Calculated properties

- elemental ruthenium (Ru) (space group Fm-3m), oxygen interstitial at a coherent twin boundary (CTB) lying on (111): PBEsol on r2SCAN geometries (remark: not checked against measurements) E_seg at the most favorable fault site, negative for attraction to the fault 0.217 eV, minimum segregation energy among sites near the fault, negative if attractive 0.106 eV
- carborundum (SiC) (space group P6_3mc), substitutional Pb on the Si site at the (6,2) double Shockley stacking fault on the (0001) plane, 4H, Zhdanov sequence towards the Si face, q = 0: HSE06 on r2SCAN geometries (VASP) (remark: not checked against measurements) segregation energy at the site closest to the fault plane (relative to the bulk hexagonal site, negative if bound) 0.043 eV, segregation energy at the most stable site near the fault (relative to the bulk hexagonal site, negative if bound) 0.042 eV